Computed values

Compound, Space group, Case, Method, Volume per atom [Å^3/atom]
CrPt₅, Pm, -1.2% uniaxial strain along [010], HSE03, 15.1
MgGa2SnN4, Pmm2, -2.4% uniaxial strain along [010], HSE06, 12.5